Simulation summary

According to r²SCAN shifted to the HSE06 gap, CsSn in I41/acd has a n∞ of 2.99, a clamped-ion dielectric permittivity ε(∞) of 8.94, a RI at 589 nm of 3.92, a long-wavelength Δn of 0.007, a refractive-index anisotropy at 589 nm of 0.063 and a photon energy hν at the 1 per micron onset of direct absorption of 1.30 eV.